{"formula": "monoclinic HgMgMn2Te4", "sg": "Pm", "xc": "HISS", "remark": "not the ground state", "magnetization M [μ_B/atom]": 1.25}
{"formula": "monoclinic Hf3In2Ti5", "sg": "C2", "xc": "PET-OMAD-S (machine-learned potential)", "K0 [GPa]": 101}